At the r2SCAN+rVV10 level, a 5-atom cobalt cluster on the α-cristobalite SiO₂(101) surface functionalized with 4.9 NH₂ groups per nm² (most favorable adsorption geometry found, cluster unreacted with the surface) (remark: this method missed its lab check; may include a change of the surface itself; rests on an intact structure that is metastable against reacting with the surface; the surface is metastable, as it has a lower form) shows an E_detach (one atom to an isolated adatom) of 1.58 eV and a fragmentation energy into adsorbed clusters of 3 and 2 atoms of 2.63 eV.